Computed values

At the DFT-r2SCAN level, nickel at the Σ9 (221)[1-10] symmetric tilt grain boundary in fcc copper (solute replacing Cu at 2.2 Å from the GB plane, coverage of 1 atom per 0.77 nm²) (remark: this method missed its lab check) shows a segregation energy relative to a substitutional site in bulk Cu (negative = favorable segregation) of 0.06 eV.
According to DFT-r2SCAN, Ag at the coincidence interface of Cu(111) with bcc Ta(110) (substituting for Cu 1.1 Å from the interface plane, one solute atom per 0.78 nm², matched at 14:10 surface cells, rotated by 10.2°, Ta strained by 3.1% and -2.7%) (remark: not checked against measurements; an idealized interface, with no sites tried inside the Ta) has a segregation energy relative to a substitutional site in bulk Cu (negative = favorable segregation) of -0.10 eV.
According to rev-vdW-DF2, Mn at the coincidence interface of Cu(111) with two sheets of graphene (one solute atom per 0.66 nm², matched at 12:13 surface cells, rotated by 16.1°, graphene strained by -1.5% and -1.5%) (remark: not checked against measurements; an idealized interface, with no sites tried inside the graphene) has an impurity segregation energy from substitutional solution in bulk copper, energetically most favourable site (negative if bound) of 0.09 eV.
According to RPBE, interfacial Cl in the Cu(111)/Ta-TaN(0001) coincidence interface (Ta-terminated TaN, WC structure type) (1 solute per 0.66 nm², 4:3 surface unit cell match, twist angle 30°, TaN strain -0.6% and -0.6%) (remark: not checked against measurements; an idealized interface, with no sites tried inside the TaN) has an impurity segregation energy from substitutional solution in bulk copper, energetically most favourable site (negative if bound) of -0.54 eV.
According to DFT-r2SCAN, Ni at the Cu/TiN coincidence phase boundary with (111) planes facing each other and Ti-terminated TiN (solute occupying the most compressed Cu site, one per 0.66 nm², surface cells matched 4:3, rotated by 30°, TiN strained -2.4% and -2.4%) (remark: not checked against measurements; an idealized interface, with no sites tried inside the TiN) has a segregation energy relative to a substitutional site in bulk Cu (negative = favorable segregation) of -0.01 eV.
According to DFT-PBEsol, interfacial Bi in the Cu(111)/SiO2(0001) coincidence interface (crystalline SiO2, α-quartz structure, O-terminated) (1 solute per 0.66 nm², 4:1 surface unit cell match, twist angle 0°, SiO2 strain 2.8% and 2.8%) (remark: not checked against measurements; an idealized interface, with no sites tried inside the SiO2) has an impurity segregation energy from substitutional solution in bulk copper, energetically most favourable site (negative if bound) of -1.14 eV.
According to DFT-PBEsol, Cr at the coincidence interface of Cu(111) with β-Si3N4(0001) (one solute atom per 0.50 nm², matched at 9:1 surface cells, rotated by 0°, Si3N4 strained by -0.3% and -0.3%) (remark: not checked against measurements; an idealized interface, with no sites tried inside the Si3N4) has an impurity segregation energy from substitutional solution in bulk copper, energetically most favourable site (negative if bound) of -0.56 eV.
According to DFT-r2SCAN, germanium segregated at the Cu(111)∥Ru(0001) coincidence interface (Cu site, d = 3.2 Å from interface, 0.72 nm²/solute atom, surface cells 13:12, twist θ = 16.1°, ε(Ru) = -2.7% and -2.7%) (remark: not checked against measurements; an idealized interface, with no sites tried inside the Ru) has a segregation energy relative to a substitutional site in bulk Cu (negative = favorable segregation) of -0.04 eV.